{"formula": "praseodymium vanadate (PrVO4)", "sg": "#141", "xc": "r²SCAN", "hole polaron coupling constant α": 6.3, "electron Fröhlich coupling constant": 2.7}
{"formula": "trizinc divanadate (Zn3V2O8)", "sg": "#15", "xc": "r²SCAN", "hole polaron coupling constant α": 4.6, "electron Fröhlich coupling constant": 4.9}
{"formula": "wurtzite GaAs", "sg": "P63mc", "xc": "r²SCAN", "hole polaron coupling constant α": 0.16, "electron Fröhlich coupling constant": 0.058}
{"formula": "antifluorite dimagnesium germanide", "xc": "r²SCAN", "hole polaron coupling constant α": 0.35, "electron Fröhlich coupling constant": 0.26}
{"formula": "1T-PtS2", "sg": "P-3m1", "xc": "r²SCAN", "hole polaron coupling constant α": 0.068, "electron Fröhlich coupling constant": 0.051}
{"formula": "chalcopyrite magnesium germanium diarsenide", "xc": "r²SCAN", "hole polaron coupling constant α": 0.18, "electron Fröhlich coupling constant": 0.11}
{"formula": "scheelite-type YVO4", "sg": "I41/a", "xc": "r²SCAN", "hole polaron coupling constant α": 3.8, "electron Fröhlich coupling constant": 4.4}
{"formula": "hafnium zirconate (HfZrO4)", "sg": "#65", "xc": "r²SCAN", "hole polaron coupling constant α": 3.3, "electron Fröhlich coupling constant": 2.6}
{"formula": "Ba3Ge2B6O16", "sg": "#2", "xc": "r²SCAN", "hole polaron coupling constant α": 9.6, "electron Fröhlich coupling constant": 3.2}
{"formula": "cristobalite-like boron orthophosphate", "xc": "r²SCAN", "hole polaron coupling constant α": 4.0, "electron Fröhlich coupling constant": 1.4}
{"formula": "rhombohedral BaTiO3", "sg": "R3m", "xc": "r²SCAN", "hole polaron coupling constant α": 3.2, "electron Fröhlich coupling constant": 2.7}
{"formula": "MgAl2O4 spinel", "sg": "Fd-3m", "xc": "r²SCAN", "hole polaron coupling constant α": 7.2, "electron Fröhlich coupling constant": 1.6}
{"formula": "Pb7SnTe8", "sg": "#225", "xc": "r²SCAN", "hole polaron coupling constant α": 0.32, "electron Fröhlich coupling constant": 0.45}
{"formula": "GaAl7O12", "sg": "#148", "xc": "r²SCAN", "hole polaron coupling constant α": 6.4, "electron Fröhlich coupling constant": 1.7}
{"formula": "chalcopyrite cadmium silicon diarsenide", "xc": "r²SCAN", "hole polaron coupling constant α": 0.17, "electron Fröhlich coupling constant": 0.10}
{"formula": "scheelite-type calcium molybdenum oxide", "sg": "#88", "xc": "r²SCAN", "hole polaron coupling constant α": 4.6, "electron Fröhlich coupling constant": 4.7}
{"formula": "Zn2PN3", "sg": "Cmc21", "xc": "r²SCAN", "hole polaron coupling constant α": 1.3, "electron Fröhlich coupling constant": 0.78}
{"formula": "Zn3BeO4", "sg": "#31", "xc": "r²SCAN", "hole polaron coupling constant α": 2.7, "electron Fröhlich coupling constant": 1.0}
{"formula": "corundum-type Mg4Ta2O9", "sg": "P-3c1", "xc": "r²SCAN", "hole polaron coupling constant α": 4.9, "electron Fröhlich coupling constant": 2.9}
{"formula": "Al2Te2IBr", "sg": "Cm", "xc": "r²SCAN", "hole polaron coupling constant α": 1.4, "electron Fröhlich coupling constant": 1.1}
{"formula": "double perovskite strontium magnesium tungstate", "sg": "#87", "xc": "r²SCAN", "hole polaron coupling constant α": 4.9, "electron Fröhlich coupling constant": 3.6}
{"formula": "HgCdTe2", "sg": "P-4m2", "xc": "r²SCAN", "hole polaron coupling constant α": 0.64, "electron Fröhlich coupling constant": 0.19}
{"formula": "monoclinic diarsenic triselenide", "sg": "#14", "xc": "r²SCAN", "hole polaron coupling constant α": 0.64, "electron Fröhlich coupling constant": 0.55}
{"formula": "CuPt-ordered In2AsP", "sg": "#160", "xc": "r²SCAN", "hole polaron coupling constant α": 0.22, "electron Fröhlich coupling constant": 0.077}